crystal  symmetry  system  method  remark  directionally averaged hole effective mass (harmonic mean) [mₑ]
Cl6 Te1 Tl2  Fm-3m, no. 225  +2% uniaxial strain along [001], other dimensions held  DFT (LDA)  doubtful  3.479